First-principles data

Calculations on gallium nitride (P42/mnm) (at 12 GPa) with DFT-PBEsol yield a calculated energy band gap of 2.25 eV. As measured, GaN (adamantine) at ambient pressure has a band gap of 3.4 eV (300 K).
With SOGGA, we obtain for Al3 Cu1 Ru2 (Cmmm) (at 2.5 GPa) a calculated energy band gap of 0.00 eV.
Calculations on Au1 In1 Te2 (P1) (-1.6% biaxial strain in the (001) plane) with DFT-PBEsol yield a total energy per atom referenced to zero strain of 3.101 meV per atom and a mean in-plane stress σ_∥ (positive = tensile) of -1.065 GPa.
Calculations on Cu1 Ga1 Mg1 (P-62m) with PET-OMat-S (machine-learned potential) yield a bulk modulus of 72 GPa.
With SevenNet-l3i5 (machine-learned potential), we obtain for Ni5ZnAl2 (Cmmm) (remark: without LO-TO splitting) an ω_max(Γ) of 324 cm^-1.
With DFT-PBEsol, we obtain for Ag2 Au1 F6 Li3 (C2/m) (remark: doubtful) an orientationally averaged effective hole mass (harmonic average) of 0.853 m_e.
Calculations on Al1 Ga2 N3 (P3m1) (at 5 GPa) with DFT-r2SCAN yield a unit-cell parameter a of 3.129 Å, a cell parameter along the c axis of 7.666 Å, a ρ of 5.326 g/cc, an average nearest-neighbor distance of 1.902 Å, a distance from nitrogen to the closest atom in its first coordination shell of 1.869 Å and a distance from nitrogen to the furthest atom in its first coordination sphere of 1.948 Å.
Calculations on Ag2 Au1 C6 Na3 (C2/m) with DFT-r2SCAN yield a V/N of 18.2 A^3/atom.
Calculations on Cl6 Li2 Ti1 (R-3) with rVV10 yield a bulk modulus of 21 GPa.
With PET-OMat-S (machine-learned potential), we obtain for Cd1 Mg2 O4 Zn1 (R-3m) a lowest Γ-point phonon frequency excluding acoustic modes (imaginary reported as negative) of 85.33 cm^-1, an isotropic average of the lattice thermal conductivity tensor at 300 K of 5.627 W m⁻¹ K⁻¹, a lattice thermal conductivity perpendicular to the c axis at 300 K of 6.465 W m⁻¹ K⁻¹, a κ_L,c(300 K) of 3.951 W m⁻¹ K⁻¹ and a direction-averaged lattice contribution to the thermal conductivity at 300 K with every element isotopically pure of 5.721 W m⁻¹ K⁻¹.
Calculations on Ge3 Pt1 Se4 Te4 (Cm) with rVV10 yield a calculated energy band gap of 0.00 eV.
Calculations on LuAlB2O6 (R-3) with DFT-PBEsol (remark: doubtful) yield an orientationally averaged effective hole mass (harmonic average) of 1.272 m_e.
With rev-vdW-DF2, we obtain for Hg1 Sn1 Sr1 (P63mc) (+2% uniaxial strain along [0001]) a V/N of 30.4 A^3/atom.
Calculations on Ba3 Ge2 Se8 Sr1 (Pm) with DFT-r2SCAN yield an avg. distance from Ba to its 11 NNs of 3.602 Å and an avg. distance from Sr to its 11 NNs of 3.512 Å.
Calculations on Ag5 Cu1 Hf6 (Cmm2) with r2SCAN+rVV10+SOC (remark: doubtful: it includes the strain energy of another functional's geometry) yield a formation enthalpy of -0.11 eV atom⁻¹.
Calculations on N1 Y3 Zn1 (Pm-3m) with DFT-PBEsol yield a near-Fermi-level density of states (DOS, window half-width ≈ 0.2 eV) of 0.845 states/eV per atom, a G_Hill of 62.42 GPa, a modulus of elasticity (Hill average) of 151.7 GPa, an elastic modulus C11 of 184.3 GPa, an elastic modulus C12 of 41.02 GPa and an elastic modulus C44 of 56.93 GPa.